Calculated properties

At the GGA-PBE level, AuCuSb2 (space group P-3m1) (remark: without LO-TO splitting) shows an ω_max(Γ) of 193 1/cm.
According to PET-OMat-S (machine-learned potential), a neutral C vacancy (site 3 of 3) in LiBC5 (space group Amm2) (28-atom cell, from the pure elements) has a defect formation energy of 5.15 eV.
According to SevenNet-l3i5+D3(BJ) (machine-learned potential), a sheet of ZrSiTe (space group P4/nmm) (2 layers) has a cleaving energy of 0.90 J/m2.
According to r2SCAN meta-GGA, a (110)-oriented L10 PdPt surface (5.8 Å thick film) has a work function φ of 5.35 eV.
According to GGA-PBE, a (100)-oriented FeNiB₂ surface (space group Pmn2₁) (6.1 Å thick film) (remark: doubtful) has a work function φ of 5.08 eV.
According to HSE06@PBE, a (100)-oriented K₃AuGe₄ surface (space group Pmmn) (16.4 Å thick film) has a computed direct gap Eg,dir of 0.703 eV.
According to GGA-PBEsol, the (100) surface of BaCaZr2O6 (space group Imm2) (8.8 Å film) has an IP of 5.94 eV.
According to BLYP, a (112̄0)-oriented ordered Mg₀.₅Zn₀.₅O surface (space group P3m1) (9.9 Å thick film) (remark: doubtful: it includes the strain energy of another functional's geometry) has a γ_surf of 1.04 J/m2.
According to DFT-LDA, a neutral O interstitial in hexagonal-diamond Ge (space group P63/mmc) (under +1.2% of biaxial strain in the (0001) plane, 36-atom cell, from the pure elements) has a defect formation energy of -1.92 eV.
At the GGA-PBEsol level, a neutral H interstitial in Hg3SeTe2 (space group P3m1) (24-atom cell) shows a computed energy gap between occupied and unoccupied states of 0.000 eV.
According to DFT-LDA, a substitutional Si impurity at the Ga site (Si_Ga) (site 2 of 2) in ordered Ga₀.₅Al₀.₅As (space group Cm) (1/9 substitution) (remark: doubtful: it includes the strain energy of another functional's geometry) has an energy of substitution of 1.50 eV.
At the GGA-PBEsol level, a (0001)-oriented Ni₉Al₂Ge surface (space group P3̄m1) (18.3 Å thick film) (remark: doubtful) shows a net spin moment of 0.00 μB per atom.